Computed values

MgCd2Sn (P4/mmm); rev-vdW-DF2 (remark: doubtful); average electron speed at the Fermi level: 11.56 10⁵ m/s